Computed values

Crystal  Symmetry  System  Functional  Relaxation volume in a 192-site supercell [Å³]  Distance from the point-defect atom to the closest silicon atom [Å]  QTAIM charge of the Pt defect atom [e]
TiSi2  Fddd  Pt on Si's site, with a the shortest axis and c the longest  r²SCAN  6.0  2.52  -1.44